Compound, System, Theory, Wiberg bond index between Sc and the ligand alcohol O, Lowest Wiberg bond index (WBI) among the Sc–carboxyl O bonds, Largest scandium–carboxyl oxygen Wiberg bond order, Lowest Sc–H2O bond order (Wiberg), Highest Wiberg bond index (WBI) between Sc and a coordinated water molecule
aqueous [Sc(C4H3O6)(H2O)4], "distorted capped trigonal prismatic, singlet, ligand bound by 1 alcohol O and 2 carboxyl O, protonated at alcohol O; ligand, in any protonation state: L-tartrate", ωB97M-V/SMD//B3LYP-D4 with no outer waters, 0.67, 0.40, 0.43, 0.27, 0.30